Within r2SCAN, carbon interstitial in the asymmetric 61.9° (1 -5 5)/(-7 -1 1) coincidence boundary (Σ17) of bcc molybdenum (MLIP stability rank 20/64 (rank 1 most stable), solute coverage 0.71 atoms/nm²) is found to have a shortest C-Mo distance of 2.05 Å, a Bader charge of the C solute of -1.44 e and a Voronoi volume of the C solute of 11.5 Å³.